Computed values

vdW-DF run on FeIr2Pd in R-3m, (11-20) surface, 4.0 Å film (remark: doubtful: it includes the strain energy of another functional's geometry) finished: surface energy γ = 2.32 J m⁻²
DFT (PBEsol) run on HgAg2GeSe3Te in No. 8, (010) facet, slab thickness = 12.6 Å finished: surface energy γ = 0.32 J m⁻²